HSE06 gives C at the O position neighboring a Li interstitial (C$_{\mathrm{O}}$–Li$_{\mathrm{i}}$) in monoclinic hafnium oxide (space group P2$_1$/c) (minimum-energy configuration at every charge state) (remark: the supercell may bias an open shell's anisotropy; not checked against measurements) a (0/-1) charge transition level above the VBM at -1.5% hydrostatic volume change of 2.875 eV, a (0/-1) charge transition level above the VBM at +1.5% hydrostatic volume change of 2.800 eV, an ε(0/-1) − E$_{VBM}$ at -2% biaxial (001) strain of 2.976 eV, an ε(0/-1) − E$_{VBM}$ at +2% biaxial (001) strain of 2.820 eV, a defect level E(0/-1) − E$_v$, uniaxially stressed along [100] to -1% strain of 2.888 eV and a defect level E(0/-1) − E$_v$, uniaxially stressed along [100] to +1% strain of 2.769 eV.
r2SCAN+rVV10 predicts that NbCl$_5$ on Ru(0001) bearing a (2×2) quarter layer of O at hcp sites (molecular adsorbate, areal density 0.99 nm⁻²) has a shortest bond from adsorbate Cl to surface Ru of 2.46 Å, a shortest bond from adsorbate Nb to surface O of 2.04 Å and a largest Δd(Nb-Cl) on adsorption of 0.393 Å.
r2SCAN+rVV10 + transition-state theory with a kT/h prefactor gives an N dangling bond bonded to two Si, close to the interface of Si$_2$N$_2$O on (001) Si (4.7 Å into the amorphous Si2N2O from interface 2, total charge 0, reaction: N-H + H′2 → N-H′ + HH′) (remark: one path at one site in one model; not checked against measurements) an order of magnitude, log10(k/s⁻¹), of the forward rate with zero-point vibrational energy correction at 125 °C of -20.4, an order of magnitude, log10(k/s⁻¹), of the forward rate with zero-point vibrational energy correction at 400 °C of -6.6, a log10 k_−1 (k_−1 in s⁻¹, reverse step, ZPE-corrected) at 125 °C of -20.4 and a log10 k_−1 (k_−1 in s⁻¹, reverse step, ZPE-corrected) at 400 °C of -6.5.
rev-vdW-DF2 predicts that H adatom on a freestanding 1T-phase PtSe$_2$ monolayer (remark: not checked against measurements) has a defect formation energy in the neutral charge state, with the chemical potential set by H$_2$ gas of 0.93 eV.